Simulation summary

| Compound | Space group | Theory | Result |
|---|---|---|---|
| Gd2Be2GeSi | P-6m2 | r²SCAN | Gd 5d orbital occupancy per atom 2.1; gadolinium 5d band centre (filled states only, Fermi level at zero) -2.38 eV; Gd 4f orbital occupancy per atom 7.0; gadolinium 4f band centre (filled states only, Fermi level at zero) -5.22 eV; Ge 4s orbital occupancy per atom 1.1; germanium 4s band centre (filled states only, Fermi level at zero) -9.16 eV |
| BiPoCl | P3m1 | r2SCAN+rVV10 | principal component of the electric field gradient at the bismuth site -0.62 ×10²¹ V/m²; (Vxx − Vyy)/Vzz at the Bi site 0.00; Bi quadrupolar coupling constant CQ (absolute value) 6.35 MHz; position of the highest-frequency peak in the bismuth NQR spectrum 1.06 MHz; principal component of the electric field gradient at the polonium site 0.23 ×10²¹ V/m²; (Vxx − Vyy)/Vzz at the Po site 0.00 |
| copper tantalum niobium telluride (CuTaNbTe4) | Pm | r²SCAN | enthalpy of formation -0.39 eV per atom |
| lithium yttrium sulfide (Li5YS4) | Immm | r2SCAN + SOC | valence-band spin splitting 0.00 meV; spin-splitting coefficient αVB 0.00 eV Å; magnitude of the conduction-band spin splitting 0.00 meV; SOC-induced spin-splitting parameter α (conduction band) 0.00 eV Å |